Calculated properties

Q: What does PBEsol+D3(BJ) give for BiSbSeTe2 (P2_1/m) (remark: doubtful: the gap is so narrow that the bands may be crossed or inverted)?
A: The calculated band gap is 0.08 eV.

Q: What does PBE+D3(BJ) give for V2SSe3 (P3m1)?
A: The density of states within about 0.2 eV of the Fermi level is 0.528 states/eV per atom, the spin polarisation near the Fermi level is -35.43 % and the largest spin moment on one atom is 0.789 μB.